Simulation summary

According to HSE06@PBE, the (110) zinc-blende cadmium selenide surface (6.5 Å thin film) has an ionization potential of 6.16 eV. Experiment gives CdSe (wurtzite, P63mc) an ionisation energy of 6.62 eV ((110) face, photothreshold). At the r²SCAN level, the (010) surface of AlH3 [Pnnm] (11.1 Å film) shows an ionization potential of 6.55 eV. According to PBE0@PBE, the (10-10) surface of wurtzite AlP [P63mc] (16.8 Å film) has an ionization potential of 6.49 eV. According to PBE0@PBE, a sheet of AlIn3Se4 [P1] (1 layer) (remark: doubtful) has an ionization potential of 6.17 eV. At the PBEsol level, the (11-20) CdHgSSe surface [R3m] (6.4 Å thin film) shows an ionization potential of 5.57 eV. At the RPBE+D3 level, the (11-20) Cu2InAlO4 surface [R-3m] (6.1 Å thin film) shows an ionization potential of 4.39 eV. According to HSE03, a sheet of I-Cu2WS4 [I-42m] (1 layer) has an ionization potential of 6.28 eV. At the r2SCAN+D3(BJ) level, a nanosheet of In2SeS [P3m1] (2 layers thick) shows an ionization potential of 6.08 eV. According to HSE06@PBE, neutral Vac_Te in a sheet of Al2TeSe (36-site supercell) (remark: doubtful) has an ionization potential of 5.59 eV. According to r²SCAN, the (11-20) Cd4As2S surface [P3m1] (6.7 Å thin film) has an ionization potential of 5.34 eV. At the r²SCAN level, a nanosheet of CrGaS2Br2 [Pmm2] (2 layers thick) (remark: doubtful) shows an ionization potential of 6.42 eV. According to HSE06@PBE, the (11-20) surface of RbKGeF6 [P3m1] (8.8 Å film) has an ionization potential of 9.84 eV.